First-principles data

Q: What does r2SCAN+rVV10 give for Ca5GeSe6 (C2/m, monoclinic)?
A: The formation energy is -1.9 eV atom⁻¹.